Crystal	Case	Method	ΔE_mix vs. isostructural 2D TaSn2S5Se and 2D TaSn2S5Te [meV/atom]
Ta2Sn4S10TeSe	2D sheet	PET-MAD-S 1.6 (machine-learned potential)	-0.065